Computed values

With PBEsol on rescaled r²SCAN geometries, we obtain for a freestanding 0.4-nm-thick (110)-oriented thin film of nickel monoaluminide (Pm-3m) (2 ML thick) (remark: not checked against measurements) a per-atom excess energy E<sub>exc</sub> vs. bulk (0 K) of 0.678 eV/atom and an excess energy per unit nominal surface area at 0 K of 1.87 J/m^2.
With DFT-r2SCAN, we obtain for a freestanding 2.32-nm-thick (110)-oriented thin film of ruthenium monoaluminide (Pm-3m) (11 ML thick) (remark: not checked against measurements; magnetic here, unlike the bulk, perhaps spuriously) a per-atom excess energy E<sub>exc</sub> vs. bulk (0 K) of 0.175 eV/atom and an excess energy per unit nominal surface area at 0 K of 2.45 J/m^2.
Calculations on a freestanding 3.03-nm-thick (110)-oriented thin film of copper (Fm-3m) (24 ML thick) with RPBE on rescaled r²SCAN geometries (remark: not checked against measurements) yield a per-atom excess energy E<sub>exc</sub> vs. bulk (0 K) of 0.064 eV/atom and an excess energy per unit nominal surface area at 0 K of 1.28 J/m^2.
Calculations on a free-standing [111] nanowire (d = 0.48 nm) of titanium mononitride (Fm-3m) (14-atom Ti<sub>7</sub>N<sub>7</sub> repeat unit) with PBEsol on rescaled r²SCAN geometries (remark: not checked against measurements) yield a per-atom excess energy E<sub>exc</sub> vs. bulk (0 K) of 1.522 eV/atom and an excess energy per unit nominal surface area at 0 K of 3.13 J/m^2.
With RPBE on rescaled r²SCAN geometries, we obtain for a free-standing [0001] nanowire (d = 0.99 nm) of ruthenium metal (P6<sub>3</sub>/mmc) (24-atom repeat unit) (remark: not checked against measurements) a per-atom excess energy E<sub>exc</sub> vs. bulk (0 K) of 1.072 eV/atom and an excess energy per unit nominal surface area at 0 K of 3.06 J/m^2.
Calculations on a free-standing 0.23 nm thick (111) film of TiAl (P4/mmm) (indices of the four-atom cell, 1 atomic layer) with PBEsol on rescaled r²SCAN geometries (remark: not checked against measurements) yield a per-atom excess energy E<sub>exc</sub> vs. bulk (0 K) of 1.704 eV/atom and an excess energy per unit nominal surface area at 0 K of 1.99 J/m^2.
Calculations on a free-standing [110] nanowire (d = 1.95 nm) of platinum (Fm-3m) (55-atom repeat unit) with RPBE on rescaled PBEsol geometries (remark: not checked against measurements) yield a per-atom excess energy E<sub>exc</sub> vs. bulk (0 K) of 0.289 eV/atom and an excess energy per unit nominal surface area at 0 K of 1.45 J/m^2.
Calculations on a free-standing [100] nanowire (d = 0.46 nm) of tantalum metal (Im-3m) (3-atom repeat unit) with DFT-r2SCAN (remark: not checked against measurements; magnetic here, unlike the bulk, perhaps spuriously) yield a per-atom excess energy E<sub>exc</sub> vs. bulk (0 K) of 2.894 eV/atom and an excess energy per unit nominal surface area at 0 K of 2.93 J/m^2.
With DFT-r2SCAN, we obtain for a freestanding 0.41-nm-thick (110)-oriented thin film of ruthenium monosilicide (Pm-3m) (2 ML thick) (remark: not checked against measurements) a per-atom excess energy E<sub>exc</sub> vs. bulk (0 K) of 0.712 eV/atom and an excess energy per unit nominal surface area at 0 K of 1.90 J/m^2.
With DFT-r2SCAN, we obtain for a freestanding 0.92-nm-thick (111)-oriented thin film of cobalt disilicide (Fm-3m) (9 atomic layers thick, Si surface and Co subsurface layers on each side, 0.77 Å apart before relaxation) (remark: not checked against measurements) a per-atom excess energy E<sub>exc</sub> vs. bulk (0 K) of 0.297 eV/atom and an excess energy per unit nominal surface area at 0 K of 1.75 J/m^2.
With PBEsol on rescaled r²SCAN geometries, we obtain for a free-standing 1.17 nm thick (001) film of WSi2 (I4/mmm) (9 atomic layers, both faces Si-terminated and cut 1.29 Å above the next W layer) (remark: not checked against measurements) a per-atom excess energy E<sub>exc</sub> vs. bulk (0 K) of 0.403 eV/atom and an excess energy per unit nominal surface area at 0 K of 2.82 J/m^2.
Calculations on a freestanding 1.28-nm-thick (100)-oriented thin film of nickel monosilicide (Pnma) (20 atomic layers thick, Si surface and Ni subsurface layers on each side, 0.87 Å apart before relaxation) with DFT-r2SCAN (remark: not checked against measurements) yield a per-atom excess energy E<sub>exc</sub> vs. bulk (0 K) of 0.272 eV/atom and an excess energy per unit nominal surface area at 0 K of 2.34 J/m^2.